crystal; symmetry; system; theory; remark; result
BaWF6; Fm-3m; -; DFT-PBEsol; -; bulk modulus 45 GPa
CdCuZn₂; No. 123; with the lattice vectors of AgCuZn₂; SCAN; doubtful; mean Fermi velocity 14.98 10⁵ m/s
Cd3SnS3Se; R3m; on the lattice of Pb3SnS3Se; BEEF-vdW; -; calculated smallest direct gap 0.680 eV
LaCr₂Si₂C; No. 123; uniaxial [001] strain of +1%; r²SCAN+rVV10; -; "density of states within about 0.2 eV of the Fermi level 0.571 states/eV per atom; energy relative to the unstrained cell 1.154 meV/atom; uniaxial stress, positive in tension 2.505 GPa"